DFT results

copper in Fm-3m, cleavage fracture on a (111) plane decorated with Ru_Cu substitutional defects, 6.03 Ru atoms/nm² (1 per 3 primitive surface cells), charge-neutral supercell, cleaved between atomic layers 2.06 Å apart | DFT (r2SCAN) | decohesion stress at 0.25 Å opening without atomic relaxation: 20.6 GPa | decohesion stress at 0.45 Å opening without atomic relaxation: 24.3 GPa | decohesion stress at 0.65 Å opening without atomic relaxation: 22.9 GPa | decohesion stress at 0.9 Å opening without atomic relaxation: 18.7 GPa | decohesion stress at 1.4 Å opening without atomic relaxation: 10.8 GPa | decohesion stress at 2.2 Å opening without atomic relaxation: 3.84 GPa